{"compound": "Cd1 Te6 Zn5", "space_group": "No. 157", "method": "HSE06 hybrid DFT", "remark": "doubtful: it includes the strain energy of another functional's geometry", "energy of mixing from ZnTe and CdTe in the P63mc structure [meV/atom]": 4.249}